Simulation summary

Q: What does transition-state theory on r2SCAN+rVV10 (no better than guessing on published processes) give for the initial uptake of bis(ethylcyclopentadienyl)ruthenium after the inhibitor bis(dimethylamino)dimethylsilane (100 Pa; a layer with a one-molecule gap in each cell wherever it stays) on uncovered Ru(0001) compared with hydroxyl-covered monoclinic ZrO2(-111), bridging OH density 4.5 nm⁻² (precursor at 10 Pa) (remark: this method missed its lab check on sticking probabilities; first steps on ideal surfaces, not a film's selectivity; this approach missed its lab check on selectivity; uptake on Ru(0001) may be too high; uptake on ZrO2 may be too low)?
A: The log10 of the uptake rate on Ru(0001) over that on ZrO2 (150 °C) is 24.6 and the log10 of the uptake rate on Ru(0001) over that on ZrO2 (250 °C) is 21.0.